Calculated properties

an extra Zn atom in amorphous W50Si20N30 (relaxed from the largest voids, mean over sites) was studied in r2SCAN (remark: a learned potential made the glass), where its atoms-in-molecules (AIM) charge on Zn at the saddle of the easiest diffusion jump equals 0.24 e, its QTAIM atomic volume of Zn at the saddle point of the hop with the smallest migration barrier equals 12.1 Å3, its magnetic moment of Zn at the easiest hop's saddle equals 0 Bohr magnetons and its closest-atom distance from Zn at the transition state of the lowest-barrier diffusion hop equals 2.16 angstrom.
Within PBEsol ΔSCF on r2SCAN+rVV10 geometries, a C atom (in C4H10Al; bonded to 2 H, C and Al; one of 2 alike) of reacted AlEt3 (split into C4H10AlF (with F from the slab, on F) and C2H5 (on Si)) on Si(100)-(2×1) with the dangling bond of every dimer atom saturated by one F (coverage 0.85 × 10¹⁴ cm⁻²) (remark: not checked against measurements; other products may be lower) is found to have a ΔBE(C 1s) vs. C bonded to 2 H, C and Al in AlEt3(g) of -0.47 eV.
An H atom (neighbours Ga at 1.53 Å (which has 3 O), In at 2.29 Å (6 O); nearest O at 2.57 and 2.59 Å; H at 2.00 Å) at an O vacancy holding two H (charge 0; as two H on metals; the missing O was bonded to 1 In and 2 Ga; nearest metals Ga at 2.0 Å, Ga at 2.1 Å, In at 2.4 Å, In at 2.9 Å and Ga at 3.6 Å) in a-In-Ga-O (cation ratio In:Ga = 2:1) was studied in LAK on r2SCAN geometries (remark: such values missed their lab check, which had only other elements; a learned potential made the glass), where its C_Q(²H) equals 0.093 MHz and its η (EFG) equals 0.24.
N on S's site at the S core of the 30° Shockley partial in cubic zinc sulphide in F-43m (Burgers vector 1/6⟨112⟩, line along ⟨110⟩, glide plane (111), core structure: glide set, unreconstructed, one defect per 15.2 Å of line) was studied in r2SCAN (remark: this method missed its lab check in Si; includes the potential of a charged line, which depends on the cell), where its binding energy to the dislocation (positive = attractive) at a Fermi level 0.99 eV above the VBM equals 0.35 eV and its binding energy to the dislocation (positive = attractive) at a Fermi level 2.47 eV above the VBM equals -0.41 eV.
the short-circuited TiN(111)/Pca2_1-Hf0.5Zr0.5O2(001)/TiN(111) heterostructure with each electrode terminated by its Ti plane (8 cation planes thick, ordered alloy, rock-salt TiN strained to fit the film, abrupt single-domain model, polarization counted from cubic fluorite, with 1/2 O added and 1/2 H added for each outermost cation at its top interface, polarized toward the top interface) was studied in LDA on r2SCAN+rVV10 geometries (remark: the same calculation in HSE06 missed its lab check), where its electron SBH at the interface on the tail side of the polarization vector equals 0.76 eV, its Schottky barrier for electrons Φ_Bn (P toward the contact) equals 0.90 eV, its hole Schottky barrier height with polarization pointing away from the interface equals 3.25 eV and its hole Schottky barrier height with polarization pointing toward the interface equals 3.11 eV.
a lone Pb adatom on an octahedrally coordinated (1T) SnS2 monolayer was studied in HSE06//r2SCAN+rVV10 (remark: the same calculation in r2SCAN+rVV10 missed its lab check on barriers; may depend on the cell and k-mesh), where its E_d (hopping, easiest direction) equals 0.543 eV.
Within RPBE on rescaled rev-vdW-DF2 geometries, Ti_Al in NiAl(100) (Al termination, depth 2.9 Å) (remark: the same calculation in rev-vdW-DF2 missed its lab check on pure metals; the clean slab may be magnetic) is found to have a substitution energy of Ti for Al relative to bulk Ti and bulk Al of 0.35 eV.
The removal of one surface atom as Ir(g) on Br-covered Ir(100) at a coverage of 3.4 Br atoms/nm², starting from the clean surface (periodic surface cell, 1.18 nm² in area) was studied in rev-vdW-DF2//r2SCAN+rVV10 (remark: not checked against measurements; an upper bound), where its removal energy at the easiest site found, with any ligands taken from the surface equals 7.90 eV.